Simulation summary

alpha-quartz silica [P3221, No. 154], gallium–lithium defect pair (Ga_Si–Li_i); PBE0 (remark: Ga_Si–Li_i can rearrange into a lower defect); transition level above valence band (+1/0) 0.76 eV
SrGeTeO6 [P312, No. 149], oxygen self-interstitial (O_i); HSE06; transition level above valence band (+1/0) 1.80 eV; transition level below conduction band (+1/0) 3.33 eV; transition level above valence band (0/-2) 4.33 eV; transition level below conduction band (0/-2) 0.80 eV
Cu2MgO4 [I41/a], interstitial Cu; r2SCAN with HSE06 band edges (remark: further charges may be stable); transition level above valence band (+3/+2) 0.39 eV; transition level below conduction band (+3/+2) 1.73 eV; transition level above valence band (+2/+1) 1.29 eV; transition level below conduction band (+2/+1) 0.83 eV
Nb2CaO4 [Pbcm, No. 57], vacancy on the oxygen sublattice (V_O), 4d site at (0.49, 0.64, 0.25); r2SCAN with HSE06 band edges; transition level above valence band (0/-1) 1.41 eV; transition level below conduction band (0/-1) 0.68 eV; transition level above valence band (-1/-2) 1.95 eV; transition level below conduction band (-1/-2) 0.13 eV
beta-gallium oxide [C2/m, No. 12], carbon–nitrogen defect pair (C_O–N_O); PBE0 (remark: C_O–N_O(+4) may not be converged; the host may rearrange around C_O–N_O(+4)); transition level above valence band (+4/+3) 0.83 eV
TaInSr2O6 [C2/m, No. 12], tantalum-site titanium (Ti_Ta); r2SCAN with HSE06 band edges (remark: further charges may be stable); transition level above valence band (0/-1) 1.16 eV; transition level below conduction band (0/-1) 4.56 eV; transition level above valence band (-1/-2) 5.42 eV; transition level below conduction band (-1/-2) 0.31 eV
C [Fd-3m], Al on C's site next to As on C's site; HSE06; transition level above valence band (+2/+1) 0.52 eV; transition level below conduction band (+2/+1) 4.78 eV; transition level above valence band (+1/0) 1.10 eV; transition level below conduction band (+1/0) 4.20 eV
MgCu2SiS4 [I-42m, No. 121], sulfur-site nitrogen (N_S); DD-RSH-CAM (remark: further charges may be stable); transition level above valence band (0/-1) 1.58 eV; transition level below conduction band (0/-1) 2.16 eV
Bi2Ti2O7 [C2/m], V on Ti's site; r2SCAN with HSE06 band edges; transition level above valence band (+1/0) 2.56 eV; transition level below conduction band (+1/0) 1.29 eV; transition level above valence band (0/-1) 2.80 eV; transition level below conduction band (0/-1) 1.06 eV
HfSiO4 (hafnium silicate) [I41/amd, No. 141], zinc at an interstitial site (Zn_i); r2SCAN with HSE06 band edges (remark: further charges may be stable); transition level above valence band (+2/0) 5.29 eV; transition level below conduction band (+2/0) 1.95 eV
Ga2BaAs2 [P21/c, No. 14], arsenic-site selenium (Se_As), 4e (0.29, 0.11, 0.97); r2SCAN+rVV10 with HSE06 band edges (remark: further charges may be stable); transition level above valence band (+1/-1) 1.34 eV; transition level below conduction band (+1/-1) 0.39 eV
theta-alumina, fluorine–vacancy defect pair (F_O–V_O); r2SCAN; transition level above valence band (+3/+1) 1.93 eV; transition level above valence band (+1/0) 4.89 eV; transition level above valence band (0/-1) 5.17 eV